{"formula": "CsHS", "sg": "P2_1/m", "xc": "GGA-PBEsol", "atomic volume [Å^3/atom]": 29.5}
{"formula": "MnGaGe", "sg": "P4/nmm", "case": "+1.2% biaxial strain in the (001) plane", "xc": "GGA-PBEsol", "atomic volume [Å^3/atom]": 14.7}